DFT results

According to PBEsol, hafnium germanate [#20] (remark: doubtful) has a hole effective mass (harmonic mean over directions) of 2.687 m₀.
At the r2SCAN level, Mg6SSe2Te3 [Pm] (remark: doubtful) shows a hole effective mass (harmonic mean over directions) of 0.707 m₀.
At the TASK level, SrSnSSe [#25] shows a hole effective mass (harmonic mean over directions) of 0.178 m₀.
At the mTASK level, ordered In0.125Ga0.875Se0.75S0.25 [#156] shows a hole effective mass (harmonic mean over directions) of 0.489 m₀.
According to PBEsol, Ag2SiS3 [#36] has a hole effective mass (harmonic mean over directions) of 0.748 m₀, a polycrystalline shear modulus in the Voigt-Reuss-Hill approximation of 17.54 GPa, a Hill Young's modulus EH of 48.23 GPa, a highest Gamma-point phonon wavenumber of the calculated cell of 556.6 cm-1, a Hill-averaged Poisson ratio of 0.375 and a longitudinal sound velocity vl (polycrystalline) of 4.377 km s⁻¹.
At the r2SCAN level, La2CF2 [#164] (remark: doubtful) shows a hole effective mass (harmonic mean over directions) of 3.531 m₀.
According to r2SCAN, AlPbO3 [#162] has a hole effective mass (harmonic mean over directions) of 0.185 m₀.
At the PBEsol level, Rb2BaSnI6 [#146] (remark: doubtful) shows a hole effective mass (harmonic mean over directions) of 1.171 m₀.